DFT results

| Compound | Space group | System | Theory | Electron affinity [eV] |
|---|---|---|---|---|
| ordered Sc0.25In0.5Al0.25N(010) slab | Cm | 3.4 Å film | r2SCAN | 2.82 |